We ran r2SCAN+U on ordered Ba1.75Ca0.25CuIrO6 [No. 3] and found that its formation energy from the elements is -1.87 eV atom⁻¹. When ZrTi2N [No. 65] is calculated with DFT-r2SCAN, the formation energy from the elements is -1.11 eV atom⁻¹. We ran r2SCAN+rVV10 on tetragonal niobium oxyphosphate and found that its formation energy from the elements is -2.74 eV atom⁻¹. We ran r2SCAN+rVV10 on NiIrPt3Cu9Ga2 [No. 6] and found that its formation energy from the elements is -0.17 eV atom⁻¹. We ran DFT-r2SCAN on Sr3ZrSi2O9 [No. 14] and found that its formation energy from the elements is -3.37 eV atom⁻¹. When Pd4B [No. 15] is calculated with DFT-r2SCAN, the formation energy from the elements is -0.25 eV atom⁻¹. We ran r2SCAN+rVV10 on MgPd3TlSb [No. 156] and found that its formation energy from the elements is -0.42 eV atom⁻¹. We ran DFT-r2SCAN on Pa5N7Te3 [No. 129] and found that its formation energy from the elements is -1.75 eV atom⁻¹. We ran DFT-r2SCAN on double perovskite Ba2ScNbO6 and found that its formation energy from the elements is -3.43 eV atom⁻¹. We ran DFT-r2SCAN on Pt2Hg3 [R-3c] and found that its formation energy from the elements is 0.03 eV atom⁻¹. When TlCa3InTe4 [No. 156] is calculated with DFT-r2SCAN, the formation energy from the elements is -1.37 eV atom⁻¹. We ran r2SCAN+rVV10 on Mg12Sb3AsN4 [No. 123] and found that its formation energy from the elements is -0.81 eV atom⁻¹. We ran DFT-r2SCAN on Li2Ba2CdTe3F2 [No. 44] and found that its formation energy from the elements is -2.16 eV atom⁻¹. We ran DFT-r2SCAN on PrRh4Hg2B2 [No. 162] and found that its formation energy from the elements is -0.53 eV atom⁻¹. We ran DFT-r2SCAN on ordered Ga0.75Al0.25As [No. 121] and found that its formation energy from the elements is -0.49 eV atom⁻¹. We ran DFT-r2SCAN on Mg2PdCu [No. 225] and found that its formation energy from the elements is -0.39 eV atom⁻¹. When lanthanum(III) selenide [No. 62] is calculated with r2SCAN+rVV10, the formation energy from the elements is -2.36 eV atom⁻¹. As measured, La2Se3 (cubic, I-43d) has a formation enthalpy of -933 kJ/mol (298 K). When diniobium carbide [No. 227] is calculated with DFT-r2SCAN, the formation energy from the elements is -0.46 eV atom⁻¹. Experiment gives Nb2C (Co2N type) a formation enthalpy of -44.5 kcal/mol (298 K). When CaHf8Zr12Nb6N27 [No. 225] is calculated with DFT-PBEsol, the formation energy from the elements is -1.74 eV atom⁻¹. We ran DFT-PBEsol on AcPdIn [No. 189] and found that its formation energy from the elements is -0.77 eV atom⁻¹. When Cs3Cu3Sb2O8 [No. 166] is calculated with DFT-r2SCAN, the formation energy from the elements is -1.26 eV atom⁻¹. When Ni2Pt9CuZn3Al [Pmmm] is calculated with DFT-r2SCAN, the formation energy from the elements is -0.46 eV atom⁻¹. We ran DFT-r2SCAN on V4WC4 [No. 87] and found that its formation energy from the elements is -0.49 eV atom⁻¹. We ran r2SCAN+rVV10 on NaSbO3·H2O [No. 12] and found that its formation energy from the elements is -1.54 eV atom⁻¹.